LDA predicts that Hf0.5Zr0.5O2:La,Si (P21/c monoclinic), La on 12.5% and Si on 6.25% of cation sites, compensating vacancies on 3.12% of O sites (fully relaxed, single Hf13Zr13La4Si2O62 SQS) (remark: not checked against measurements) has an energy difference from the polar Pca2_1 phase, E − E(Pca2_1) of 16.1 meV per formula unit.